Compound & Case & Method & Remark & Nearest N neighbour distance from the Sc solute [Å] & Nearest Mo neighbour distance from the Sc solute [Å] & Nearest Ti neighbour distance from the Sc solute [Å] & Sc solute charge from Bader analysis [e] & m$_{Hirshfeld}$ of the Sc solute [μB] & V$_{Voronoi}$ of the Sc solute [Å³] \\
\hline
Sc at the coincidence interface of Mo(001) with TiN(001) & most stable site, one solute atom per 0.79 nm², matched at 8:9 surface cells, rotated by 45°, TiN strained by -0.7% and -0.7% & r²SCAN & an idealized interface, with no sites tried inside the TiN & 2.30 & 2.91 & 3.14 & 1.53 & 0.00 & 18.5 \\